At the PW91 level, a Zn-for-Al substitution in GaAlN2 (space group #156) (with 11.1% zinc) shows a theoretical widest gap in the density of states around EF of 2.841 eV and a theoretical energy of the lowest unoccupied state relative to the highest occupied state of 0.000 eV. According to HSEsol, MgSiN2 (space group R3m) has a theoretical widest gap in the density of states around EF of 2.811 eV and a theoretical energy of the lowest unoccupied state relative to the highest occupied state of 2.811 eV. When MgSiN2 (Pna21) is measured, the band gap is 5.6 eV (X-ray emission and absorption).